- Ti5ZrO2 (space group Imm2, orthorhombic): SevenNet-l3i5 (machine-learned potential) (remark: doubtful: the cells may differ in a second way, such as a distortion that only some of them made, so their differences needn't come from the stated change) bulk modulus 112 GPa
- HgCu (space group P-6m2): PET-OMAD-S (machine-learned potential) bulk modulus 102 GPa
- SnAgRh2 (space group Fm-3m, cubic): DFT-HSE06 bulk modulus 184 GPa
- SnNbTiC (space group P-6m2, hexagonal): DFT-PBEsol bulk modulus 166 GPa